DFT results

Calculations on the GaCu4Te5(11-20) surface [R3m, No. 160] (4.2 Å thick layer) with GGA-PBEsol (remark: doubtful) yield a density of states N(E) averaged over approximately EF ± 0.2 eV of 0.606 states/eV per atom.
With HSE, we obtain for the (010) surface of Ni2InTe [Pbcm] (10.2 Å film) a density of states N(E) averaged over approximately EF ± 0.2 eV of 0.473 states/eV per atom.
Calculations on the ZrS(100) surface [P4/nmm, No. 129] (5.4 Å thick layer) with r²SCAN+SOC yield a density of states N(E) averaged over approximately EF ± 0.2 eV of 0.912 states/eV per atom.
With r²SCAN, we obtain for Ca2MgPt2 [Immm] a density of states N(E) averaged over approximately EF ± 0.2 eV of 0.393 states/eV per atom.
Calculations on the CsCl-type TcV(110) surface (6.3 Å thick layer) with v2-sregTM yield a density of states N(E) averaged over approximately EF ± 0.2 eV of 0.893 states/eV per atom.
With r²SCAN+SOC, we obtain for the Al3Pd2Nb(101) surface [P4/mmm, No. 123] (5.6 Å thick layer) (remark: doubtful) a density of states N(E) averaged over approximately EF ± 0.2 eV of 0.550 states/eV per atom.
With GGA-PBEsol, we obtain for the Pt2MnZr(100) surface [I4/mmm, No. 139] (12.0 Å thick layer) a density of states N(E) averaged over approximately EF ± 0.2 eV of 0.847 states/eV per atom, a spin polarization around the Fermi energy of -33.04 % and a maximum atom-resolved spin moment of 4.191 μ_B.
With GGA-PBEsol, we obtain for the GaAuMg6(100) surface [I4/mmm, No. 139] (7.4 Å thick layer) a density of states N(E) averaged over approximately EF ± 0.2 eV of 0.384 states/eV per atom.
Calculations on the AlCuW(0001) surface [P3_112, No. 151] (6.4 Å thick layer) with r²SCAN+SOC yield a density of states N(E) averaged over approximately EF ± 0.2 eV of 0.673 states/eV per atom.
With OFR2, we obtain for AgPd2V [P4/mmm, No. 123] a density of states N(E) averaged over approximately EF ± 0.2 eV of 0.941 states/eV per atom and an average band velocity magnitude at EF of 3.327 10⁵ m/s.
With GGA-PBEsol, we obtain for the (110) surface of MoCr4 [I4/m] (9.1 Å film) a density of states N(E) averaged over approximately EF ± 0.2 eV of 0.853 states/eV per atom.
Calculations on the (100) surface of NbGeAs [P4/nmm] (7.1 Å film) with DFT-LDA yield a density of states N(E) averaged over approximately EF ± 0.2 eV of 0.636 states/eV per atom.